DFT results

PBEsol predicts that IrMg₃O₆ (R-3, #148) (under biaxial strain of -2% in the (0001) plane) has a density of states N(E) averaged over approximately EF ± 0.4 eV of 0.613 states/eV per atom, an elastic strain energy of 6.561 meV per atom and an avg. in-plane stress (+ = tension) of -4.728 GPa.
r2SCAN+rVV10 gives CoAl₇MoW₂ (Cm, #8) a density of states N(E) averaged over approximately EF ± 0.4 eV of 0.517 states/eV per atom.